{"formula": "GaAlIn3SbAs4", "sg": "Cm, No. 8", "xc": "GW (G0W0 from r2SCAN)", "calculated energy gap [eV]": 0.70}
{"formula": "MnMgSi(100) surface", "sg": "P4/nmm, No. 129", "case": "d_slab = 9.5 Å", "xc": "BEEF-vdW", "calculated energy gap [eV]": 0.00}
{"formula": "Ga2Pd2ScLa", "case": "(10-10) slab, thickness ~12 Å, Zn replacing the outermost Ga atoms", "xc": "HISS", "calculated energy gap [eV]": 0.00}
{"formula": "LuLaO2", "sg": "R-3m", "case": "(11-20) surface, 6.7 Å film", "xc": "GGA-PBEsol", "calculated energy gap [eV]": 0.00}
{"formula": "CsTlTeSe2", "sg": "C2/m", "case": "(010) surface, 8.1 Å film", "xc": "HSE", "calculated energy gap [eV]": 0.61}
{"formula": "SnZrHfSe6", "sg": "R3, No. 146", "case": "2D sheet, 2 layers thick", "xc": "HSE06+D3", "calculated energy gap [eV]": 0.83}
{"formula": "Au5Hf(110) surface", "sg": "C2/m, No. 12", "case": "d_slab = 14.4 Å", "xc": "HSE", "calculated energy gap [eV]": 0.00}
{"formula": "Ni3CoFe2", "sg": "P-3m1, No. 164", "xc": "HSEsol", "calculated energy gap [eV]": 0.00}
{"formula": "SnSr4P(101) surface", "sg": "P4/mmm, No. 123", "case": "d_slab = 4.4 Å", "xc": "HSE", "calculated energy gap [eV]": 0.00}
{"formula": "SnTiCo2Cu2Se8", "sg": "C2/m, No. 12", "xc": "HSE", "remark": "doubtful", "calculated energy gap [eV]": 0.27}
{"formula": "Cr4Rh4Ni5", "sg": "I4/m", "case": "(110) surface, 6.5 Å film", "xc": "PBEsol+DMFT", "calculated energy gap [eV]": 0.00}
{"formula": "InSb3STe5", "sg": "Cm, No. 8", "case": "2D sheet, 2 layers thick", "xc": "HSE06+D3", "calculated energy gap [eV]": 0.70}